DFT results

A Ga atom (bonded to 4 O; 3.28 Å from the defect) at interstitial H (charge -1; as H on metal; nearest metals Zn at 1.6 Å, Zn at 1.7 Å, In at 3.2 Å, In at 3.2 Å and Ga at 3.3 Å) in non-crystalline InGaZnO₄ was studied in r2SCAN (remark: such values missed their lab check; a learned potential made the glass; usually not the lowest form at this charge), where its quadrupole coupling C_Q of ⁷¹Ga equals -11.2 MHz and its field-gradient asymmetry η equals 0.59.